formula	case	functional	remark	H binding energy, positive when bound, referenced to 2 separate H_i 5.8 Å into a-InGaZn₄O₇, EF at mid-gap of a-InGaZn₄O₇ [eV]
O vacancy with 2 added H atoms near the amorphous HfO₂/amorphous InGaZn₄O₇ interface	0.9 Å into the a-InGaZn₄O₇ from interface 2	HSE06	one site in one model; a nearby site is lower; a lower state of another sort isn't counted; a lower structure may be missing; the passivant doesn't stay bonded at the defect; binding against interstitial H probably comes from the glass's unlike sites, not an attraction; not checked against measurements	0.83